Computed values

Within HSE12, hexagonal SnPdTi [P6_3/mmc] is found to have an average DOS within approximately ±0.2 eV of the Fermi level of 0.525 states/eV per atom.
Within r2SCAN+SOC, cubic CuSc5S8 [F-43m] is found to have a V/N of 21.1 Å3/atom.
CsKCa2Sb2 [P4mm] was studied in DFT (r2SCAN), where its computed band gap equals 1.86 eV.
Within DFT (r2SCAN), orthorhombic AgK3Rb2O2Te [Pmm2] is found to have a lattice constant a of 5.374 Å, a unit-cell edge length b of 5.523 Å, a unit-cell parameter c of 9.587 Å, a ρ of 3.243 g/cm³ and an average nearest-neighbour interatomic distance of 2.596 Å.
Within PBEsol+SOC, LaInO [P4/nmm] is found to have an average DOS within approximately ±0.4 eV of the Fermi level of 0.425 states/eV per atom.
Within PET-OMat-S (machine-learned potential), tetragonal Ir2MoTiY [I-4m2] is found to have a V/N of 19.5 Å3/atom.
cubic BiIn4N3 [P-43m] was studied in DFT (r2SCAN), where its polycrystalline P-wave velocity equals 4.029 km/s, its isotropic aggregate VS equals 1.689 km/s and its Debye temperature ΘD from the average sound velocity equals 209.2 K.
Within DFT (PBEsol), orthorhombic Mg3SSe2 [Immm] (+1% (001) biaxial strain) is found to have a computed min. direct gap of 2.014 eV.
Within PBEsol+DMFT, tetragonal GaCo2Sc3 [P4/mmm] is found to have a largest paramagnetic-state d-shell local moment at long times of 0.289 μ_B, a maximum equal-time d-shell moment of 1.439 μ_B and an effective mass enhancement of 1.469.
cubic ordered ScAuSn0.25Ge0.75 [P-43m] was studied in DFT (r2SCAN), where its electron effective mass m* equals 0.61 m0.
Hg3Zn2Te5 [Imm2] was studied in PET-MAD-S 1.6 (machine-learned potential), where its lowest zone-centre optic mode frequency (negative when imaginary) equals 22.85 cm-1, its direction-averaged lattice contribution to the thermal conductivity at 300 K equals 1.172 W m⁻¹ K⁻¹ and its average κL at 300 K (isotopically pure) equals 1.179 W m⁻¹ K⁻¹.
Within DFT (PBEsol), monoclinic Mg2Cd4Se3STe2 [C2] is found to have a V/N of 28.9 Å3/atom.